CoNiGa2 [P4/mmm], superlattice, 2/2 stacking by DFT (PBEsol) → theoretical VBM–CBM gap 0.00 eV
GaBiAl2O6 [R3], superlattice, 2/2 stacking by MACE-MPA-0 (machine-learned potential) → formation energy per atom -2.31 eV/atom
Ti6NiPt [F4132], superlattice, 2/2 stacking by PET-OMat-S (machine-learned potential) → formation energy per atom -0.42 eV/atom
Au2NiRhO4 [R-3m], superlattice, 1/1 stacking by DFT (r2SCAN) → volume per atom 12.1 Å³ per atom
MnFePtNi3 [Pmmm], superlattice, 1/1 stacking by DFT (PBEsol) → mass density 11.27 g/cm3, mean nearest-neighbor separation 2.497 angstrom, unit-cell parameter a 2.619 angstrom, unit-cell edge length b 5.245 angstrom, c 10.34 angstrom, avg. distance from Fe to its 12 NNs 2.522 angstrom
KNaCu2Se2 [P-3m1] by DFT (PBEsol) → B0 42 GPa
CsRbCd2Sb2 [P4mm] by DFT (r2SCAN) → electronic density of states near the Fermi level (within about 0.4 eV) 0.111 states/eV per atom, VRH shear modulus G 9.95 GPa, polycrystalline Young's modulus (Hill) 25.47 GPa, elastic tensor component C11 42.89 GPa, elastic tensor component C12 10.70 GPa, elastic tensor component C13 11.75 GPa
V2IrRh [Cmmm], superlattice, 2/2 stacking by DFT (PBEsol) → formation energy per atom -0.46 eV/atom
Ag2AlGaS4 [P3m1], 3 + 3 superlattice by DFT (PBEsol) → average electron effective mass 0.40 mₑ
Ni2AsSe2, two-dimensional structure by vdW-DF → work function Φ 5.28 eV
SrPb2 [P-3m1] by hybrid DFT (HSE06) → theoretical VBM–CBM gap 0.00 eV
TaMo2 [Fd-3m] by DFT (r2SCAN) → electronic density of states near the Fermi level (within about 0.4 eV) 0.899 states/eV per atom
NiPtSi [P4/nmm] by DFT (LDA) → formation energy per atom -0.70 eV/atom
BaSrZn4Bi4 [P4/mmm], superlattice, 1/1 stacking by PET-OMat-S (machine-learned potential) → volume per atom 28.8 Å³ per atom
LaBr2I [P21/m] by SCAN+rVV10 (remark: doubtful: it includes the strain energy of another functional's geometry) → formation energy per atom -2.33 eV/atom
Os8AlGa [P4/m], superlattice, 1/1 stacking by DFT (r2SCAN) → volume per atom 14.1 Å³ per atom